At the DFT (PBEsol) level, InTaS2 (P-6m2) shows a density of 7.38 g/cm³, an energy above competing phases of -21 meV/atom and a states at Fermi level of 0.33 per eV per atom.